{"compound": "rhombohedral LaCoO3", "method": "r2SCAN+U", "mean Bader charge (Co) [e]": 1.56, "mean Bader charge (O) [e]": -1.24}
{"compound": "rhombohedral rubidium yttrium scandium sulfide (Rb4Y3ScS8)", "space_group": "R-3m, rhombohedral", "method": "r2SCAN+rVV10", "mean Bader charge (Rb) [e]": 0.80, "mean Bader charge (Y) [e]": 2.03, "mean Bader charge (Sc) [e]": 1.91, "mean Bader charge (S) [e]": -1.40}
{"compound": "C30H20Cl2", "space_group": "P-1", "method": "r2SCAN+rVV10", "mean Bader charge (C) [e]": -0.02, "mean Bader charge (H) [e]": 0.06, "mean Bader charge (Cl) [e]": -0.27}
{"compound": "cubic intermetallic SrYPd4", "space_group": "F-43m, cubic", "method": "r2SCAN", "mean Bader charge (Sr) [e]": 1.27, "mean Bader charge (Y) [e]": 1.69, "mean Bader charge (Pd) [e]": -0.74}
{"compound": "K3TlSc2O6", "space_group": "C2/m", "method": "r2SCAN", "mean Bader charge (K) [e]": 0.81, "mean Bader charge (Tl) [e]": 1.48, "mean Bader charge (Sc) [e]": 2.08, "mean Bader charge (O) [e]": -1.35}
{"compound": "orthorhombic strontium thorium sulfide (Sr3ThS7)", "space_group": "Imm2, orthorhombic", "method": "r2SCAN+rVV10", "mean Bader charge (Sr) [e]": 1.54, "mean Bader charge (Th) [e]": 2.35, "mean Bader charge (S) [e]": -1.00}
{"compound": "hexagonal intermetallic Hf3Co2In3", "space_group": "P-62m, hexagonal", "method": "r2SCAN", "mean Bader charge (Hf) [e]": 1.37, "mean Bader charge (Co) [e]": -1.28, "mean Bader charge (In) [e]": -0.51}
{"compound": "Ca3Pt7Al2", "space_group": "R-3m", "method": "r2SCAN", "mean Bader charge (Ca) [e]": 1.43, "mean Bader charge (Pt) [e]": -1.21, "mean Bader charge (Al) [e]": 2.09}